First-principles data

At the rev-vdW-DF2 level, SiF2I2 adsorbed on Si/Ti-terminated Ti5Si3(0001) (remark: the program warned about an electronic state; an adsorbate has partly split) shows a longest Si-I bond length within the adsorbate of 3.08 Å.
According to LAK on r²SCAN geometries, an H atom (neighbours Ga at 1.70 Å (which has 3 O), Ga at 1.79 Å (4 O); nearest O at 2.54 and 2.61 Å) at an O vacancy holding one H (charge +1; as H on metal; the missing O was bonded to 1 In and 3 Ga; nearest metals Ga at 1.9 Å, Ga at 1.9 Å, Ga at 2.4 Å, In at 2.7 Å and Ga at 3.2 Å) in amorphous In-Ga oxide (In:Ga = 1:2) (remark: such values missed their lab check, which had only other elements; a learned potential made the glass) has a quadrupole coupling C_Q of ²H of 0.064 MHz and a field-gradient asymmetry η of 0.28.
According to HSE06 + one-dimensional multiphonon theory, aluminum-site gold (Au$_{\mathrm{Al}}$) in corundum (Al$_{2}$O$_{3}$) (total magnetization (μB): 2 for q = 0, 1 for q = -1) (remark: the carrier changes its orbital on the way; other routes probably dominate; depends on where the coupling is taken; such values missed their lab check badly, and real capture can be far faster) has a direct multiphonon capture cross-section at 300 K (hole capture at charge -1) of 2.2e-24 cm², a direct multiphonon capture cross-section at 450 K (hole capture at charge -1) of 1.8e-23 cm², a direct multiphonon capture coefficient at 300 K (hole capture at charge -1) of 1.7e-17 cm³/s and an activation energy of the capture cross-section near 300 K (hole capture at charge -1) of 0.11 eV.
At the HISS level, an O vacancy with added S near the interface of orthorhombic Hf0.5Zr0.5O2(100) on amorphous SiO2 (0.7 Å into the orthorhombic Hf0.5Zr0.5O2 from interface 1) (remark: one site in one model; the same calculation in HSE06 missed its lab check) shows a transition level above valence band of orthorhombic Hf0.5Zr0.5O2 (+2/0) of 3.17 eV.
According to r²SCAN ΔSCF on HSE06 geometries, a Si atom (bonded to 4 O at 1.59 to 1.71 Å; 3.8 Å from the defect's centre; 0.9 Å into the amorphous SiO2 from the interface) at interstitial O (charge 0; 0.7 Å into the amorphous SiO2 from the interface) in a stack of a-HfO$_{2}$/a-SiO$_{2}$ stack (remark: atoms' shifts narrowly missed their lab check; one small model of the interface; includes a wider rearrangement of the stack; atoms move off their sites; the frozen core made Si's shifts 12% too large in test molecules) has a core-level Si 2p binding-energy shift (relative to the mean line inside the amorphous SiO2 without the defect) of -0.50 eV.
According to HSE06 on r²SCAN geometries, an O atom (bonded to 1 In and 3 Zn; 3.51 Å from the defect) at an O vacancy holding one H (charge +1; as H on metal; the missing O was bonded to 1 In, 1 Ga and 1 Zn; nearest metals Ga at 1.9 Å, Zn at 2.2 Å, Zn at 2.7 Å, In at 3.0 Å and Ga at 3.7 Å) in amorphous InGaZnO_x (In/Ga/Zn molar ratio 2/1/2) (remark: such values missed their lab check; a learned potential made the glass) has a quadrupole coupling C_Q of ¹⁷O of -2.33 MHz.
According to LC-ωPBE-D3(BJ)/SMD//B3LYP-D4 with no outer waters, the aqueous equilibrium [Ce(H2O)8]³⁺ + CH3O3S⁻ ⇌ [Ce(CH3O3S)(H2O)8]²⁺ (ligand, in any protonation state: methanesulfonate) (remark: the same calculation in ωB97M-V/SMD missed its lab check; the method's mean absolute error on like measurements is 10.4 log units) has a log10 of the binding constant at 25 °C of 0.7.
At the DLPNO-CCSD(T)/CBS//B3LYP-D4 plus ωB97M-V/SMD solvation level, acid hydrolysis by H$_{3}$O⁺ of the Si–H bond of the silicon model cluster Si(SiH$_{3}$)(OH)$_{2}$–H in water (3 more waters included explicitly, 1 mol dm⁻³ etchant, proceeds directly with no adduct) (remark: this method missed its lab check; probably too high, as the hydronium must stay beside the bond) shows a Gibbs energy barrier at 25 °C (largest rise from the reactants or any minimum reached first) of 122.0 kJ/mol and a log10 of the Eyring rate per bond in s⁻¹ (25 °C, 1 mol/L of etchant) of -8.6.
According to harmonic transition-state theory on rev-vdW-DF2, SiCl$_{2}$N(CH$_{3}$)$_{2}$* → SiClN(CH$_{3}$)$_{2}$* + Cl* on the Mo/Si-terminated (110) surface of tetragonal MoSi$_{2}$ (remark: this method missed its lab check on barriers; no saddle was found on the path) has a log10 of the forward rate constant in s⁻¹ (200 °C) of 13.0, a log10 of the forward rate constant in s⁻¹ (300 °C) of 13.1, a log10 of the forward rate constant in s⁻¹ (400 °C) of 13.1 and a log10 of the backward rate constant in s⁻¹ (300 °C, per site at unit coverages) of 10.1.
According to optB88-vdW//rev-vdW-DF2, SiH$_{3}$N(CH$_{3}$)$_{2}$ on Si-terminated Mo$_{3}$Si(110) with 16.3 O atoms per nm² preadsorbed (1.35 nm² surface supercell) (remark: the same calculation in rev-vdW-DF2 missed its lab check on clean surfaces; the surface itself rearranges; the layer rearranges into a lower form than its reference; it may split as it lands; the search may have missed a lower arrangement of the layer; may include a further rebuilding of the surface; it binds differently on the clean surface) has a change in adsorption energy from the clean surface (positive if weaker) of -0.40 eV.
At the DD-PBE0 on HSE06 geometries level, C on O's site next to Ga on Zr's site in monoclinic ZrO2 [P21/c] (charge 0, spin 1/2, on the O site with 3 Zr at a mean 2.09 Å, about C1 symmetry, nucleus: Zr with 7 O at 2.04 to 2.35 Å, 3.32 Å from the atom with the most spin) (remark: this charge is never the stable one; the isotropic part lacks core polarization) shows an axial ⁹¹Zr hyperfine coupling b (A∥ = a + 2b) of -1.61 MHz.
At the DFT-LDA level, perovskite SrTiO3 with 4 Ba for Sr in 8 formula units (one quasi-random cell, (110) film at -2% biaxial strain, space group Ama2, pseudocubic axes a ≤ b, single domain at 0 K and fixed strain) (remark: the same calculation in r2SCAN+rVV10 missed its lab check; for one orientation of the dopants; seems to include a switch that may be irreversible; the cell is polar, so this may be a frozen ferroelectric's response; omits the quantum motion that keeps real SrTiO3 non-polar) shows a permittivity between fields of ±1 MV/cm (normal to the film) of 320, a polarization induced by 1 MV/cm (normal to the film, in the stiffer sense) of 7.88 μC/cm² and an energy density stored at 1 MV/cm (normal to the film, in the stiffer sense) of 3.46 J/cm³.
At the rev-vdW-DF2 on r²SCAN+rVV10 geometries level, one Ta atom on free-standing single-layer h-BN with one missing B atom, under 4% biaxial tensile strain (remark: the same calculation in r2SCAN+rVV10 missed its lab check) shows a binding energy (at its deepest site, against the free atom, positive if bound) of 12.09 eV, an energy relative to the free atom (at the transition state for passing through) of -11.94 eV, an energy relative to an adatom on the pristine sheet (at its deepest site) of -11.10 eV and an energy relative to an adatom on the pristine sheet (at the transition state for passing through) of -10.95 eV.
According to optB88-vdW//rev-vdW-DF2, the reaction Zr(cyclo[C(CH2)CHCHCHCH])* → Zr* + cyclo[C(CH2)CHCHCHCH]* on Al-terminated D023-ZrAl3(110) (remark: this method puts whole depositions too far uphill) has a reaction energy (each species adsorbed separately) of 1.94 eV.
At the ωB97M-V//ωB97X-D3(BJ) level, the gas-phase dissociative electron attachment e⁻ + ScCl2(NHtBu) → ScCl2⁻ + NHtBu (remark: not checked against measurements) shows a thermochemical threshold energy at 0 K of 2.56 eV.
According to r²SCAN with semicore states, an O atom (bonded to 3 In at 2.05 to 2.09 Å) in a-InZnO (In:Zn = 2:1) (defect-free, melt-quenched sample 5) (remark: such values missed their lab check; a learned potential made the glass) has a quadrupole coupling C_Q of ¹⁷O of 5.26 MHz.